r²SCAN gives the In-on-Si defect in atomic layer 2 (site 3, next to 4 Si atoms) of the Si/amorphous Ti₀.₃₃Si₀.₆₇ junction, sample 4 a V_doped − V_undoped of 8.63 Å³, a residual energy (dopant removed) of 0.0016 eV and a magnitude of the residual volume change after removing the dopant of 0.076 Å³.
r²SCAN gives the In-on-Si defect in atomic layer 5 (site 1, next to 4 Si atoms) of the Si/amorphous Mo₀.₃₃Si₀.₆₇ junction, sample 4 a V_doped − V_undoped of 6.03 Å³, a residual energy (dopant removed) of 0.00048 eV and a magnitude of the residual volume change after removing the dopant of 0.12 Å³.
r²SCAN predicts that the Sb-on-Si defect in atomic layer 3 (site 1, next to 4 Si atoms) of the Si/amorphous Ti₀.₅₀Si₀.₅₀ junction, sample 17 has a V_doped − V_undoped of 9.23 Å³, a residual energy (dopant removed) of 0.00083 eV and a magnitude of the residual volume change after removing the dopant of 0.11 Å³.
r²SCAN predicts that Se_Si on the film side of the a-Ti₀.₅₀(Si,Ge)0.50/Si₀.₅Ge₀.₅ interface (sample 21, site 5, coordination: 7 Ti + 1 Ge) has a V_doped − V_undoped of 8.21 Å³, a residual energy (dopant removed) of 0.00054 eV and a magnitude of the residual volume change after removing the dopant of 0.053 Å³.
r²SCAN predicts that Al_Si in the film at the a-Ti₀.₅₀Si₀.₅₀/Si interface (sample 1, site 5, neighbors: 5 Ti, 3 Si) has a V_doped − V_undoped of 1.49 Å³, a residual energy (dopant removed) of 0.00057 eV and a magnitude of the residual volume change after removing the dopant of 0.17 Å³.
r²SCAN gives substitutional Ga on Si site 2 (2 Ge and 2 Si neighbors) in layer 2 of the a-Ni₀.₅₀(Si,Ge)0.50/Si₀.₅Ge₀.₅ interface (sample 1) a V_doped − V_undoped of -0.703 Å³, a residual energy (dopant removed) of -0.0019 eV and a magnitude of the residual volume change after removing the dopant of 0.53 Å³.
r²SCAN gives As substituting for Si in the amorphous Ti₀.₅₀(Si,Ge)0.50 contact film on Si₀.₅Ge₀.₅ (site 6 with 2 Ti, 2 Ge and 1 Si neighbors, wide sample 6) a V_doped − V_undoped of 3.73 Å³, a residual energy (dopant removed) of 0.0020 eV and a magnitude of the residual volume change after removing the dopant of 0.30 Å³.
r²SCAN predicts that B_Si at the a-Ti₀.₅₀Si₀.₅₀/Si contact (sample 11, plane 2, site 1, neighbours: 1 Ti, 4 Si) has a V_doped − V_undoped of -15.5 Å³, a residual energy (dopant removed) of 0.00056 eV and a magnitude of the residual volume change after removing the dopant of 0.096 Å³.